ordered Cd$_{0.25}$Hg$_{0.75}$Se (No. 215); r2SCAN; cell length a 6.180 angstrom; density ρ 7.247 g/cm3; mean NN distance 2.669 angstrom; mean Se–neighbor distance (4 nearest neighbors) 2.676 angstrom
HgGeSe (No. 156), gallium substitutional on mercury (Ga$_{\mathrm{Hg}}$), x_Ga = 11.1%; PBEsol; cell length a 3.864 angstrom; c lattice constant 5.368 angstrom; average nearest-neighbor distance at the 6-coordinate dopant site 2.947 angstrom; change in average atomic volume -0.694 %
ordered MgS$_{0.8}$Se$_{0.2}$ (No. 139), gold substitutional on magnesium (Au$_{\mathrm{Mg}}$) (next to 2 S and 4 Se), substituted fraction x = 1/25; r2SCAN; cell length a 3.715 angstrom; c lattice constant 26.54 angstrom; average nearest-neighbor distance at the 6-coordinate dopant site 2.701 angstrom; change in average atomic volume 0.607 %
CaRh$_{2}$GaSi (No. 107); r2SCAN; cell length a 4.150 angstrom; c lattice constant 10.08 angstrom; density ρ 6.574 g/cm3; mean NN distance 2.538 angstrom; shortest nearest-neighbor distance 2.342 angstrom
CoPdNi2Si4 (Pm), Pt substituting for Ni (6-fold site), 25% Pt; r2SCAN; cell length a 5.312 angstrom; b-axis length 3.343 angstrom; c lattice constant 5.838 angstrom; average nearest-neighbor distance at the 6-coordinate dopant site 2.423 angstrom; change in average atomic volume 3.580 %
Ni$_{7}$Ge (No. 187); r2SCAN; cell length a 4.953 angstrom; c lattice constant 8.141 angstrom
As$_{2}$Sb$_{2}$Te$_{3}$ (No. 12); rVV10; cell length a 7.334 angstrom; b-axis length 4.243 angstrom; c lattice constant 13.91 angstrom; density ρ 6.051 g/cm3; mean NN distance 2.969 angstrom; mean Te–neighbor distance (6 nearest neighbors) 3.217 angstrom
Bi3GaS3Te3 (Pm); r2SCAN+rVV10; cell length a 7.130 angstrom; b-axis length 4.118 angstrom; c lattice constant 10.62 angstrom; density ρ 6.551 g/cm3; mean NN distance 2.678 angstrom; angle β between the conventional lattice vectors a and c 107.2 °